Calculated properties

| Crystal | Space group | System | Functional | Remark | Highest-frequency Γ mode without LO–TO splitting [cm-1] |
|---|---|---|---|---|---|
| LiMgAg2Au3 | No. 5 | - | MACE-MPA-0 (machine-learned potential) | without LO-TO splitting | 263 |
| WO3 | No. 191 | - | HSE06 | without LO-TO splitting | 909 |
| Cd4HgZnTe6 | No. 156 | - | PBEsol | without LO-TO splitting | 182 |
| Ca3Ga | No. 123 | - | PBEsol | without LO-TO splitting | 165 |
| Os2BC3 | No. 42 | - | PBEsol | without LO-TO splitting | 1349 |
| Co2Pt3Ni3 | No. 6 | - | EAM (force field) | without LO-TO splitting | 263 |
| C4F6 | No. 166 | +3% biaxial strain in the (0001) plane | SevenNet-l3i5+D3(BJ) (machine-learned potential) | without LO-TO splitting | 2078 |
| zincblende Si0.5Sn0.5 | - | - | PET-OMat-S (machine-learned potential) | without LO-TO splitting | 337 |